First-principles data

[rev-vdW-DF2] C3 Ti2 W2 (R3m, No. 160): density of states N(E) averaged over approximately E_F ± 0.4 eV = 0.450 states/eV per atom
[PBEsol] Al1 Mn3 Sc2 (R-3m, No. 166), neutral manganese monovacancy, 24-atom cell: density of states N(E) averaged over approximately E_F ± 0.4 eV = 1.062 states/eV per atom
[HSE06] Au7 La1 Zn5 (C2, No. 5), neutral gold monovacancy (next to 9 Au, 1 La and 4 Zn), 26-atom cell: density of states N(E) averaged over approximately E_F ± 0.4 eV = 0.334 states/eV per atom
[v2-sregTM] Cr2 Si3 Ti3 (P6_3/mcm, No. 193): density of states N(E) averaged over approximately E_F ± 0.4 eV = 0.749 states/eV per atom
[HISS] La2Rh3Au (R-3m), neutral Rh vacancy, 24-atom cell: density of states N(E) averaged over approximately E_F ± 0.4 eV = 0.499 states/eV per atom
[HSE06] Co1 Sb1 Zn1 (F-43m, No. 216): density of states N(E) averaged over approximately E_F ± 0.4 eV = 0.514 states/eV per atom
[BLYP] Ir1 O8 V2 W1 (Imm2, No. 44), scandium at the vanadium position (site 2 of 2), 1 in 6: density of states N(E) averaged over approximately E_F ± 0.4 eV = 0.330 states/eV per atom, DOS spin polarization near E_F = 71.52 %, total spin moment per cell = 6.571 μ_B, largest atomic spin magnetic moment = 1.562 μ_B
[BEEF-vdW] Au6 Sn1 Zn8 (R-3, No. 148): density of states N(E) averaged over approximately E_F ± 0.4 eV = 0.258 states/eV per atom
[optB88-vdW] As1 La8 Si5 (I-4, No. 82), neutral interstitial boron, 28-atom cell: density of states N(E) averaged over approximately E_F ± 0.4 eV = 0.657 states/eV per atom
[HSE06] CuIn2S2Se2 (C2): density of states N(E) averaged over approximately E_F ± 0.4 eV = 0.553 states/eV per atom
[r2SCAN] Al1 Au8 Pd2 (P-1, No. 2), neutral gold monovacancy (site 4 of 4), 33-atom cell: density of states N(E) averaged over approximately E_F ± 0.4 eV = 0.343 states/eV per atom
[HSE06] Au4InBi (Cmcm), Pb substituting for In, 25% Pb (remark: doubtful): density of states N(E) averaged over approximately E_F ± 0.4 eV = 0.273 states/eV per atom
[HSE06] Mn1 Nb3 Se6 (P6_322, No. 182), iodine at the selenium position, 1 in 24: density of states N(E) averaged over approximately E_F ± 0.4 eV = 0.269 states/eV per atom, DOS spin polarization near E_F = 35.59 %, total spin moment per cell = 18.02 μ_B, largest atomic spin magnetic moment = 4.504 μ_B
[optB88-vdW] Hf4TaSSe9 (P1), neutral Se vacancy (site 9 of 9), 30-atom cell: density of states N(E) averaged over approximately E_F ± 0.4 eV = 0.255 states/eV per atom
[r2SCAN] B4 Co3 Fe5 (Cm, No. 8): density of states N(E) averaged over approximately E_F ± 0.4 eV = 0.520 states/eV per atom, DOS spin polarization near E_F = -52.32 %, largest atomic spin magnetic moment = 2.666 μ_B
[LDA] nickel monoboride (Cmcm, No. 63), antimony at the nickel position, 1 in 12: density of states N(E) averaged over approximately E_F ± 0.4 eV = 0.467 states/eV per atom
[HSE06] Ag1 Ca2 In8 (P4/mmm, No. 123), neutral silver monovacancy, 44-atom cell: density of states N(E) averaged over approximately E_F ± 0.4 eV = 0.384 states/eV per atom
[r2SCAN+rVV10] Mo1 S3 Se1 V1 (P3m1, No. 156), neutral molybdenum monovacancy (next to 6 S), 36-atom cell: density of states N(E) averaged over approximately E_F ± 0.4 eV = 0.216 states/eV per atom, DOS spin polarization near E_F = -34.11 %, total spin moment per cell = 5.724 μ_B, largest atomic spin magnetic moment = 0.957 μ_B
[HSE06] MoSi2-type Ti2Pd (I4/mmm, No. 139), aluminum at the palladium position, 1 in 9: density of states N(E) averaged over approximately E_F ± 0.4 eV = 0.500 states/eV per atom
[BEEF-vdW] Mo7 N8 W1 (C2/m, No. 12): density of states N(E) averaged over approximately E_F ± 0.4 eV = 0.404 states/eV per atom
[LDA] Ni1 Pd1 Pt2 S8 (P-1, No. 2): density of states N(E) averaged over approximately E_F ± 0.4 eV = 0.307 states/eV per atom
[HISS] Ge6 Ni7 Zr4 (Im-3m, No. 229), neutral zirconium monovacancy, 34-atom cell: density of states N(E) averaged over approximately E_F ± 0.4 eV = 0.492 states/eV per atom
[r2SCAN] Sn3Ge3Si (P1), neutral Ge vacancy (site 1 of 6), 42-atom cell: density of states N(E) averaged over approximately E_F ± 0.4 eV = 0.157 states/eV per atom
[r2SCAN] As1 La6 Sb2 Te3 (P-1, No. 2), potassium at the lanthanum position (next to 2 As, 1 Sb and 3 Te), 1 in 18: density of states N(E) averaged over approximately E_F ± 0.4 eV = 0.397 states/eV per atom